r2SCAN meta-GGA predicts that the titanium cobalt iridium silicide TiCoIrSi (space group F-43m, cubic) has a net magnetization of 0.50 μB per atom.